Calculated properties

In3GaTeS3 in Pm (+1% biaxial strain in the (001) plane) was studied in r2SCAN, where its energy relative to the unstrained cell equals 0.616 meV/atom and its mean in-plane stress, positive in tension equals 0.447 GPa. Within r2SCAN, Pb6SSe4Te in P3m1 (-2.4% biaxial strain in the (0001) plane) is found to have an energy relative to the unstrained cell of 8.320 meV/atom and a mean in-plane stress, positive in tension of -1.876 GPa. PtRhCo8 in P4/m (+3% biaxial strain in the (001) plane) was studied in PBEsol (remark: doubtful), where its energy relative to the unstrained cell equals 14.61 meV/atom. CsLaS2 in R-3m (+1.6% biaxial strain in the (11-20) plane, other dimensions held) was studied in PBEsol, where its energy relative to the unstrained cell equals 4.416 meV/atom and its mean in-plane stress, positive in tension equals 1.414 GPa. BaIn2O4 in R-3m (+3.6% shear strain between [1-100] and [11-20]) was studied in rev-vdW-DF2, where its energy relative to the unstrained cell equals 1.182 meV/atom and its shear stress equals 0.607 GPa. Within r2SCAN, CdGa4Sb4S in R3m (+1.6% uniaxial strain along [11-20]) is found to have an energy relative to the unstrained cell of 1.738 meV/atom and a uniaxial stress, positive in tension of 1.293 GPa. C6H9N3S2 in P21 (+3% biaxial strain in the (001) plane) was studied in PET-OMAD-S+D3(BJ) (machine-learned potential), where its energy relative to the unstrained cell equals 0.907 meV/atom and its mean in-plane stress, positive in tension equals 0.336 GPa. Ni3In4Sn in P4mm (+0.75% uniaxial strain along [110]) was studied in r2SCAN, where its energy relative to the unstrained cell equals 0.345 meV/atom and its uniaxial stress, positive in tension equals 0.628 GPa. Y4Zn3Ga in R-3m (+3.6% uniaxial strain along [1-100]) was studied in PET-OMat-S (machine-learned potential), where its energy relative to the unstrained cell equals 7.770 meV/atom and its uniaxial stress, positive in tension equals 2.929 GPa. Y2ZrIr3 in P4/mmm (-2% biaxial strain in the (001) plane) was studied in PET-MAD-S 1.6 (machine-learned potential), where its energy relative to the unstrained cell equals 8.341 meV/atom and its mean in-plane stress, positive in tension equals -3.620 GPa. Within Vashishta (force field), SiO2 in P6222 (-1.2% uniaxial strain along [0001]) is found to have an energy relative to the unstrained cell of 0.358 meV/atom and a uniaxial stress, positive in tension of -0.715 GPa. Within PBEsol, RuAl2 in I4/mmm (+2% uniaxial strain along [110], other dimensions held) is found to have an energy relative to the unstrained cell of 5.620 meV/atom and a uniaxial stress, positive in tension of 6.592 GPa. C49 ZrSi2 (+1% biaxial strain in the (010) plane) was studied in PET-MAD-S 1.6 (machine-learned potential), where its energy relative to the unstrained cell equals 2.763 meV/atom and its mean in-plane stress, positive in tension equals 2.584 GPa. Within PBEsol, TiCoCu in I4mm (+2.4% biaxial strain in the (001) plane, other dimensions held) (remark: doubtful) is found to have an energy relative to the unstrained cell of 15.85 meV/atom. Sb4Te3 in R-3m (-4.5% uniaxial strain along [11-20], other dimensions held) was studied in MACE-MPA-0 (machine-learned potential), where its energy relative to the unstrained cell equals 13.48 meV/atom and its uniaxial stress, positive in tension equals -2.972 GPa. Within PBEsol, In6AlSb7 in R3m (+1.5% uniaxial strain along [1-100]) is found to have an energy relative to the unstrained cell of 1.364 meV/atom and a uniaxial stress, positive in tension of 0.878 GPa.